Calculations on La5Ge3C (P63/mcm) with DFT-r2SCAN yield a volumetric mass density of 6.23 g/cc, an energy relative to competing phases of 97 meV per atom, an E_coh of 5.05 eV/atom and a total DOS at the Fermi energy of 0.96 per eV per atom. Calculations on Ti₃Sc₃C₄ (Cm) with DFT-r2SCAN yield a formation energy of -0.7 eV/atom.